Simulation summary

Within r2SCAN on r2SCAN+rVV10 geometries, 2H-MoS2 (P63/mmc) with Cl on 1.56% of the S sites (5.8×10²⁰ cm⁻³) (bulk layered crystal, periodic array of neutral dopants, at the undoped r2SCAN+rVV10 lattice, site symmetry m, no spin-orbit coupling) (remark: not checked against measurements; another form is close in energy, and other methods may prefer it) is found to have a doping-induced valence band edge shift (aligned at the host cores) of -0.012 eV, an unfolded spectral weight of the valence band maximum of 99 %, a VBM weight on Cl of 0.2 %, a spin splitting at the top of the valence band (E_minority − E_majority) of 0.016 eV, a change in CBM energy due to doping, with the host atom cores as reference of -0.019 eV and a Bloch spectral weight of the CB edge of 79 %. Within GGA-PBEsol, terbium-doped tetragonal HfO2 (space group P42/nmc) with Tb on 6.25% of its cation sites and compensating vacancies on 1.56% of its O sites (fully relaxed Hf30Tb2O63 supercell, one special quasi-random structure) (remark: the same calculation in r2SCAN+rVV10 missed its lab check; functionals disagree widely) is found to have a ⟨ε^S⟩, static relative permittivity of 60.8, a smallest principal component of the clamped static dielectric tensor of 21.8, a middle eigenvalue of the static dielectric tensor at fixed strain of 74.2 and a maximum principal value of the clamped static dielectric tensor (constant strain) of 86.5.